First-principles data

Crystal  Space group  System  Method  Density of states within about 0.2 eV of the Fermi level [states/eV per atom]
TaNb$_5$Ru$_6$  No. 71  (0 1 0) facet, 10.3 Å slab  PBEsol  0.708